Simulation summary

(0001) surface of ruthenium with every fcc hollow occupied by one hydrogen atom, intact adsorbed SiH3, 0.99 nm⁻² coverage; r²SCAN on r²SCAN+rVV10 geometries (remark: a bond of the surface opens); work function with the adsorbate: 4.76 eV
non-crystalline In–Ga–Zn oxide with [In]:[Ga]:[Zn] = 3:1:1, Ga atom (with a share of the trapped electrons; neighbours O at 1.86, 1.90 and 1.91 Å; nearest metal In at 2.70 Å; 1.71 Å from the defect) at an O vacancy with one H 2.9 Å away (charge -1; as H on metal; the missing O was bonded to 2 In, 1 Ga and 1 Zn; the metals nearest to the vacant site are In at 1.4 Å, Ga at 1.7 Å, In at 2.5 Å, Zn at 2.5 Å and In at 3.6 Å); LAK on r²SCAN geometries (remark: such values missed their lab check; a learned potential made the glass; metals trap two of the electrons, and in HSE06 such forms are almost never as stable as charge +1); quadrupole coupling C_Q of ⁷¹Ga: 14.0 MHz; field-gradient asymmetry η: 0.73
a single Hf adatom at a close-packed step of V(110); r²SCAN+rVV10 (remark: this method missed its lab check on barriers; the program warned about an electronic state); hopping barrier along the step's foot: 0.411 eV
monoclinic HfO2, C_O–Sc_Hf, charge +2, spin 1/2, on the O site with 3 Hf at a mean 2.08 Å, about C1 symmetry, nucleus: Sc with 6 O at 2.04 to 2.24 Å and 1 C at 2.65 Å, part of the defect, 2.65 Å from the atom with the most spin; r²SCAN on HSE06 geometries (remark: not checked against measurements; the sign means little, as η is near 1); quadrupole coupling eQVzz/h of ⁴⁵Sc: -20.4 MHz
α-cristobalite SiO2(101) slab bearing 4.9 single silanols (≡Si-OH) per square nanometer of surface, band of the antisymmetric Si-O stretch of O bonded to two Si (one mode per cell) at the reacting site after the step O-H* + SiMe3(OEt) → O-SiMe2(OEt)* + CH4, cell area 1.6 nm²; r²SCAN+rVV10 (remark: such values missed their lab check in r2SCAN+rVV10; the product may have lower forms); harmonic wavenumber: 1192 cm-1; harmonic wavenumber with D in place of H: 1192 cm-1
near-interface Si dangling bond backed by three O, SiO2 on Si0.75Ge0.25(110) strained to Si, 4.3 Å into the amorphous SiO2 from interface 2, total charge 0, reaction: Si-H + NH3 → Si-NH2 + H2; DFT-r2SCAN (remark: one path at one site in one model; an end point may not be fully relaxed; may include a change elsewhere in the stack; more than one step, with one saddle converged; the path dips below its start; the path dips below its end; the reactants have a lower arrangement; only H's modes are counted; not checked against measurements); zero-point correction to the forward barrier (with hydrogen): -0.175 eV; zero-point correction to the forward barrier (with deuterium): -0.124 eV; zero-point correction to the reverse barrier (with hydrogen): -0.027 eV; zero-point correction to the reverse barrier (with deuterium): -0.019 eV; zero-point correction to the reaction energy (with hydrogen): -0.147 eV; zero-point correction to the reaction energy (with deuterium): -0.104 eV
4H-SiC (space group P63mc), Be on Si's site next to Ti on Si's site, on the hexagonal site of Si and the quasi-cubic site of Si, net spin 1 μB at charge -1 and 0 μB at charge -2; DFT-r2SCAN (remark: such barriers missed their lab check, and real ones can be far lower); classical capture barrier from the configuration-coordinate curves (electron capture at charge -1): 0.57 eV
hydroxylated hexagonal La2O3(0001) surface with 10.0 OH/nm², band of the rock of CH3 bonded to Si (the higher in wavenumber of 2 such; 3 modes per cell) at the reacting site after the step O-H* + SiMe3(NMe2) → O-SiMe3* + HNMe2, cell area 1.2 nm²; r²SCAN+rVV10 (remark: one of several forms of this termination; the product may have lower forms); share of the named motion in the band: 69 %
Ni segregant at the O-terminated Cu(111)/SiO2(0001) coincidence interface (SiO2 as α-quartz), A = 0.66 nm² per solute, coincidence lattice of 4:1 surface meshes, azimuthal rotation 0°, SiO2 strained by 2.8% and 2.8%; DFT-PBEsol (remark: not checked against measurements; an idealized interface, with no sites tried inside the SiO2); segregation energy from a substitutional site in bulk Cu (negative if bound) (most stable site): -0.03 eV
elementary step IrCl(CO)3* → IrCl(CO)2* + CO* on IrAl(110) (Al/Ir termination) precovered with 2.0 CH3CH(CH2)CH3 per nm², surface cell area 1.02 nm²; r²SCAN+rVV10//rev-vdW-DF2 (remark: the same calculation in rev-vdW-DF2 missed its lab check on clean surfaces' barriers; further bonds break past the saddle); energy of the transition state relative to the gas-phase reactant: -3.52 eV
the reaction SiBr4* → SiBr3* + Br* on Mo/Si-terminated tetragonal MoSi2(110); optB88-vdW//rev-vdW-DF2 (remark: not checked against measurements); reaction energy (each species adsorbed separately): -0.57 eV
amorphous In-Ga mixed oxide with a molar In-to-Ga ratio of 2:1, In atom (bonded to 6 O; 2.98 Å from the defect) at interstitial H (charge +1; as a hydroxyl; nearest metals In at 2.4 Å, In at 2.4 Å, In at 2.7 Å, Ga at 2.7 Å and Ga at 2.9 Å); LAK on r²SCAN geometries (remark: such values missed their lab check, which had only other elements; a learned potential made the glass); quadrupole coupling C_Q of ¹¹⁵In: 122 MHz
aqueous Sn(OH)F2-OSn(OH)3 + H2O2 reaction (Sn–O cleaved, etchant O–O bond preserved, SnO2 cluster model), 3 added explicit waters, c(etchant) = 1 mol/L, via initial addition of the new group to the metal; ωB97M-V/C-PCM//B3LYP-D4 (remark: this method missed its lab check; no saddle was found, so a constrained structure stands in for it; includes the metal's uptake of water; the metal may hold too few waters; forms with a further bridge, which can be much lower, were left out); Gibbs energy of the second transition state relative to the separated reactants (Sn-O breaks and H transfer, 25 °C): -78.7 kJ/mol
atomic H on acac-precovered Mo(110) (1.7 acac/nm²), 1.75 nm² cell, acac: acetylacetonate; rev-vdW-DF2 (remark: this method missed its lab check on clean surfaces; the search may have missed a lower arrangement of the layer; the clean surface's cell may differ in width); change in adsorption energy from the clean surface (positive if weaker): -0.07 eV
the aqueous cleavage of the Ti-O bond of TiF3-OSi(OH)3 (a cluster model of a silicate of Ti) by HF with H3O⁺, 3 further explicit waters, etchant at 1 mol/L, its parts already together, a path on which the metal first binds the new group; ωB97M-V/SMD//B3LYP-D4 (remark: this method missed its lab check; includes the metal's uptake of water; the metal may hold too few waters; forms with a further bridge, which can be much lower, were left out); electronic energy of the reactant complex relative to the separated reactants: -95.8 kJ/mol; electronic energy of the first transition state relative to the separated reactants (Ti-F forms and H transfer): -67.3 kJ/mol; electronic energy of the first intermediate relative to the separated reactants (with the bond whole and a new group other than water on the metal): -115.6 kJ/mol; electronic energy of the second transition state relative to the separated reactants (H transfer): -98.6 kJ/mol; electronic energy of the second intermediate relative to the separated reactants (with the bond whole and a new group other than water on the metal): -115.2 kJ/mol; electronic energy of the third transition state relative to the separated reactants (Ti-O breaks): -83.3 kJ/mol
dissociative ionization of gaseous Ru(CO)3(OH2) to Ru(CO)2(OH2)⁺ + CO + 2e⁻ by electron impact; CCSD(T)//ωB97X-D3(BJ) (remark: not checked against measurements; a large triples correction); thermochemical threshold energy at 0 K: 8.48 eV